DFT results

Calculations on an O atom (bonded to 3 Ga; 2.68 Å from the defect) (the lower in coupling of 2 such) at an O vacancy with one H 2.5 Å away (charge -1; as H on metal; the missing O was bonded to 3 Ga; the metals nearest to the vacant site are Ga at 1.1 Å, Ga at 1.6 Å, Ga at 2.5 Å, Ga at 3.1 Å and Ga at 3.4 Å) in amorphous Ga2O3 with LAK on r²SCAN geometries (remark: such values missed their lab check; a learned potential made the glass; metals trap two of the electrons) yield a ¹⁷O C_Q of -5.89 MHz.
Calculations on Na on Zn's site next to a vacancy of O in wurtzite ZnO (P63mc) (charge +1, C1 but nearly Cs symmetry, atom: the defect's Na, with 3 O as neighbours) with DFT (r2SCAN) yield a highest single-atom vibrational wavenumber with all other atoms frozen of 285 cm⁻¹, a second-highest vibrational wavenumber from the single-atom partial Hessian (all other atoms frozen) of 263 cm⁻¹ and an Einstein wavenumber along the softest principal axis (all other atoms fixed) of 186 cm⁻¹.
With r²SCAN+rVV10, we obtain for Ta(NtBu)(NEt2)3 adsorbed on Si0.5Ge0.5(100), with OH on each dimer's Si and H on its Ge, on alternate sides of the row (coverage 0.41 per nm², intact) (remark: not checked against measurements; one random arrangement of the alloy) a binding energy to the surface (negative if bound) of -1.14 eV.
With optB86b-vdW on r²SCAN geometries, we obtain for vacancy-mediated migration of iridium in ZrC (Fm-3m) (on Zr's site, paired with a vacancy of Zr) (remark: the same calculation in r2SCAN missed its lab check; a lower path may be missing) a diffusion activation energy at constant vacancy concentration of 3.25 eV.